Task: estimate the r2SCAN on r2SCAN+rVV10 geometries result for a Cl atom (bonded to B) of intact adsorbed BCl3 on F/a-HfO$_2$ at 6.7 F atoms nm⁻² (coverage 0.84 × 10¹⁴ cm⁻²) (remark: one small patch, and a learned potential made the glass; the surface is metastable, as it has a lower form).
Answer: ground-state QTAIM charge of Cl -0.70 e, Cl Bader charge (core-hole state, incl. hole charge) 0.04 e and adsorbate's uptake of Bader electrons in response to core ionisation (overstates the charge transfer) 0.15

Q: What does r2SCAN on r2SCAN+rVV10 geometries give for a Cl atom (bonded to Ta) of intact adsorbed TaCl5 on uncovered, distorted (100) face of TaN in its cubic phase (coverage 0.65 × 10¹⁴ cm⁻²) (remark: the thin slab distorts; the surface is metastable, as it has a lower form; a charge-transfer final state, so the main line may lie higher)?
A: The Cl Bader charge (core-hole state, incl. hole charge) is 0.01 e and the adsorbate's uptake of Bader electrons in response to core ionisation (overstates the charge transfer) is 0.77.